First-principles data

H-covered Si(001)-2×1, with one C atom just under the site, reaction SiH4(g) + H* → SiH3* + H2(g) (exchange with a surface group; the molecule's Si atom gives one of its own H atoms to the leaving group, and takes the surface's) at a surface Si atom, 2.36 nm² cell
functional: rev-vdW-DF2//r²SCAN+rVV10
remark: not checked against measurements
adsorption energy before reaction (negative if bound): -0.21 eV
energy of reaction between isolated reactants and isolated products: -0.16 eV
E(adsorbed products) − E(separated reactants), before desorption: -0.20 eV
product desorption energy: 0.05 eV

bare β-Si3N4(0001), reaction Si2Cl6 → SiCl3* + SiCl3* (dissociative adsorption; SiCl3 = trichlorosilyl), 1.50 nm² supercell
functional: RPBE//r²SCAN+rVV10
remark: not checked against measurements
reactant adsorption energy (negative if bound): -1.17 eV
reaction energy (from the separated reactants to the product, at the best site found): -1.04 eV